Simulation summary

wurtz-stannite MgCu2SiS4
functional: MACE-MPA-0 (machine-learned potential)
ΔEf: -0.7 eV atom⁻¹

monoclinic Sr4MgZnSb2As2 (No. 8)
functional: PBEsol
ΔEf: -0.9 eV atom⁻¹

Y4SiSe3 (I4/mmm)
functional: HSE06
remark: doubtful: it includes the strain energy of another functional's geometry
ΔEf: -1.8 eV atom⁻¹

hexagonal RuNi2Cu (No. 187)
functional: HSE06
remark: doubtful: it includes the strain energy of another functional's geometry
ΔEf: 0.2 eV atom⁻¹

La2InGe2 (P4/mbm)
functional: r2SCAN
ΔEf: -0.9 eV atom⁻¹

orthorhombic ordered NbAs0.375P0.625 (No. 25)
functional: PET-MAD-S 1.6 (machine-learned potential)
ΔEf: -1.0 eV atom⁻¹

monoclinic YCu3P2 (No. 12)
functional: PET-OMat-S (machine-learned potential)
ΔEf: -0.6 eV atom⁻¹

BiTeS2O (P4/nmm)
functional: MACE-MPA-0 (machine-learned potential)
ΔEf: -0.5 eV atom⁻¹

monoclinic Ca2LaYIr2Zn2 (No. 5)
functional: r2SCAN
ΔEf: -0.5 eV atom⁻¹

CaMgP2TeSe5 (P1)
functional: MACE-MPA-0+D3(BJ) (machine-learned potential)
ΔEf: -0.7 eV atom⁻¹

orthorhombic LaScAs2Te2 (No. 31)
functional: MS2
remark: doubtful: it includes the strain energy of another functional's geometry
ΔEf: -1.2 eV atom⁻¹

Sr3CoRh2Ir3Ge6 (F222)
functional: vdW-DF-C09
remark: doubtful: it includes the strain energy of another functional's geometry
ΔEf: -0.7 eV atom⁻¹